DFT results

Q: What does HSE give for Rb2TeO2F4 (I4/m)?
A: The unit-cell edge length a is 6.033 Å, the lattice constant c is 10.03 Å, the density is 3.699 g/cm^3, the ⟨dNN⟩ is 2.125 Å and the shortest nearest-neighbor distance is 1.800 Å.

Q: What does r²SCAN give for the (110) surface of Fe5Ga (C2/m) (10.4 Å film)?
A: The net magnetic moment μ is 2.25 Bohr magnetons per atom.

Q: What does HSE give for a v_{O}^0 center (site 2 of 2) in Mn3WO6 (R3) (periodic cell with 40 atoms)?
A: The average outward breathing displacement of the defect's nearest neighbours is -0.049 Å and the largest displacement magnitude among host-lattice atoms is 0.172 Å.

Task: estimate the GGA-PBEsol result for ordered Sn0.5Si0.5 (P2_1).
Answer: E_f 0.19 eV atom⁻¹

Task: estimate the LDA+SOC result for a nanosheet of tungsten(IV) telluride (P-6m2) (1 layer thick).
Answer: computed smallest valence-to-conduction band gap at the same k-point 0.720 eV

Task: estimate the r²SCAN result for a Ti_{Ta} center in TaRuNiCu (Pmmm) (1 out of 8).
Answer: unit-cell edge length a 3.500 Å, cell parameter along the b axis 3.773 Å, lattice constant c 3.969 Å, average of the 12 shortest interatomic distances from the doping site 2.644 Å and change in average atomic volume -0.568 %

Task: estimate the PET-OMat-S (machine-learned potential) result for Co2PtNi3 (R-3m).
Answer: bulk elastic modulus 197 GPa

Task: estimate the r²SCAN result for HfMoZr6O16 (I222).
Answer: density 5.282 g/cm^3, ⟨dNN⟩ 2.053 Å, unit-cell edge length a 5.657 Å, cell parameter along the b axis 10.55 Å, lattice constant c 11.36 Å and mean separation ⟨d⟩ between hafnium and its 6 closest neighbors 2.077 Å

Q: What does r²SCAN+rVV10 give for a Cd_{Si} center in CdI2-type silicon(IV) sulfide (1 out of 9)?
A: The unit-cell edge length a is 3.315 Å, the lattice constant c is 5.914 Å, the average of the 6 shortest interatomic distances from the doping site is 2.532 Å and the change in average atomic volume is 2.455 %.

Q: What does optPBE-vdW give for an In_{Si} center in β-distrontium silicate (1 out of 4)?
A: The total spin moment ms of the cell is 0.999 μB and the largest on-site spin moment is 0.412 μB.

Q: What does GGA-PBEsol give for a Ni_{Pd} center in B2 MnPd (Pm-3m) (1 out of 16)?
A: The substitution energy E_sub is 0.56 eV.

Q: What does GGA-PBEsol give for Cu2CdGeS3Te(010) (Cm) (11.9 Å thin film)?
A: The E_surf is 0.51 J/m².

Q: What does r²SCAN+rVV10 give for a Mn_{Mg} center in CaTi2O4-type magnesium aluminium oxide (1 out of 6)?
A: The computed widest band gap in the vicinity of the Fermi level is 3.443 eV and the computed HOMO-LUMO energy gap ΔEHL is 3.443 eV.

Task: estimate the GGA-PBEsol result for BaPtGe3 (I4mm).
Answer: density of states N(E) averaged over approximately EF ± 0.2 eV 0.348 states/eV per atom

Task: estimate the r²SCAN+D3(BJ) result for Cd substituting for Ga (site 4 of 6) in Ga2PSb (P1) (1 in 12) (remark: doubtful: it includes the strain energy of another functional's geometry).
Answer: substitution energy E_sub 1.03 eV

Task: estimate the optB86b-vdW result for a v_{Si}^0 center (site 3 of 8) in SnSi2 (Pm) (periodic cell with 24 atoms).
Answer: computed HOMO-LUMO energy gap ΔEHL 0.000 eV

Task: estimate the HSE12 result for the (11-20) surface of RuO3 (P6322) (4.7 Å film).
Answer: VBM depth below vacuum 7.24 eV

Q: What does HISS give for a Se_{Br} center in VBr2I (Cmcm) (1 out of 16)?
A: The total spin moment ms of the cell is 15 μB and the largest on-site spin moment is 1.941 μB.

Task: estimate the r²SCAN result for a Pt_{Pd} center (8-fold site) in CoPd3Se6 (R-3) (1 out of 12) (remark: doubtful: two programs disagree under PBEsol).
Answer: lattice constant c 16.81 Å

Task: estimate the GGA-PBEsol result for CaNiSi2(001) (Cmcm) (5.8 Å thin film) (remark: doubtful).
Answer: density of states N(E) averaged over approximately EF ± 0.2 eV 0.691 states/eV per atom

Q: What does r²SCAN give for In2Ga2PAs3 (C2)?
A: The unit-cell edge length a is 12.96 Å, the cell parameter along the b axis is 5.847 Å and the lattice constant c is 5.846 Å.

Q: What does PBEsol+DMFT give for a Mo_{Fe} center (site 3 of 4) in Fe4Co7Pt3 (P4mm) (25% Mo-doped)?
A: The max. long-lived d moment (PM state) is 2.251 μB and the instantaneous d-shell moment (maximum over sites) is 2.577 μB.

Task: estimate the HSE06+D3(BJ) result for HfTiSe3Te (Pm).
Answer: density of states N(E) averaged over approximately EF ± 0.2 eV 0.073 states/eV per atom

Q: What does r²SCAN+D4 give for SrH2S2 (P-3m1)?
A: The directionally averaged hole effective mass (harmonic mean) is 0.911 m0.

Task: estimate the GAM result for a (001) thin film of MoNi2 (t_film ≈ 8 Å, surface ∥ parent {0001}_hex, Cu replacing the outermost Ni).
Answer: density of states N(E) averaged over approximately EF ± 0.2 eV 0.600 states/eV per atom

Q: What does HSE give for an Ir_{Ti} center in titanium disilicide (P3_212) (1 out of 9)?
A: The density of states N(E) averaged over approximately EF ± 0.4 eV is 0.270 states/eV per atom.

Q: What does r²SCAN give for ordered Sn0.4375Ge0.375Si0.1875 (P3m1)?
A: The density of states N(E) averaged over approximately EF ± 0.4 eV is 0.127 states/eV per atom.

Q: What does GGA-PBEsol give for a (010) thin film of W2MoVO8 (≈10-Å-thick layer with the outermost O substituted by Se, indices in the ordered crystal's lattice basis) (remark: doubtful)?
A: The work function is 4.67 eV.

Q: What does r²SCAN give for a v_{Ga}^0 center (site 3 of 6) in Ga6P2AsSb3 (P1) (24-site supercell, all Δμ = 0 relative to the elemental phases) (remark: doubtful)?
A: The ΔEf is 2.75 eV.

Task: estimate the r²SCAN result for a neutral As-on-Zn antisite in LaZnHfAs3 (P21/m) (24-atom cell).
Answer: density of states N(E) averaged over approximately EF ± 0.4 eV 0.205 states/eV per atom

Task: estimate the HSE12s result for Rb substituting for Cs in CsCeCdSe3 (Cmcm) (1 in 6).
Answer: total spin moment ms of the cell 6 μB and largest on-site spin moment 0.994 μB

Q: What does HSE give for a neutral V vacancy in VRh7 (Fm-3m) (32-atom cell)?
A: The density of states N(E) averaged over approximately EF ± 0.4 eV is 0.745 states/eV per atom.